* ZnTi$_{0.125}$Ge$_{0.875}$O$_3$ (space group R$\bar{3}$, rhombohedral), randomly mixed alloy: r2SCAN ΔE$_f$ -1.86 eV/atom